Within PBEsol on r²SCAN geometries, Nb on Si's site (2.5 Å into the amorphous SiO2 from the electrode's outer plane; nearest its centre are Nb at 0.0 Å, O at 1.8 Å and O at 1.9 Å) in a stack of Ru(0001)/a-SiO2/Ru(0001) stack with 1.1 extra O atoms per nm² (remark: atoms' shifts narrowly missed their lab check; one small model of the interface) is found to have an initial-state Ru 3d binding-energy shift caused by the defect (one atom 4.1 Å from the defect's centre) of 0.05 eV, an initial-state O 1s binding-energy shift caused by the defect (one atom 4.2 Å from the defect's centre) of 0.05 eV, an initial-state O 1s binding-energy shift caused by the defect (one atom 4.3 Å from the defect's centre) of 0.12 eV and an initial-state Ru 3d binding-energy shift caused by the defect (one atom 4.3 Å from the defect's centre) of -0.04 eV.